Simulation summary

the reaction C2H2* → CHC* + H* on Si-terminated tetragonal MoSi2(112); RPBE//rev-vdW-DF2 (remark: not checked against measurements); reaction energy with each species adsorbed separately -0.26 eV
DB_Si (Ge2Si back-bond configuration) near the Si0.75Ge0.25(001)/SiO2/HfO2 interface (Si0.75Ge0.25 at the in-plane lattice constant of Si), 0.6 Å into the Si0.75Ge0.25 from interface 4, the lower (001) face of Si0.75Ge0.25 against SiO2, total charge 0, reaction: Si• + H2O → Si-OH + H; r²SCAN (remark: one path at one site in one model; the released atom ends up bonded, not free; may include a change elsewhere in the stack; only H's modes are counted; not checked against measurements); ΔZPE of the forward barrier for H -0.229 eV; ΔZPE of the forward barrier for D -0.162 eV; zero-point correction to the reverse barrier with hydrogen -0.128 eV; zero-point energy correction to the reverse barrier for deuterium -0.090 eV; change in reaction energy due to zero-point energy, for hydrogen -0.102 eV; ΔE_ZPE (reaction, D) -0.072 eV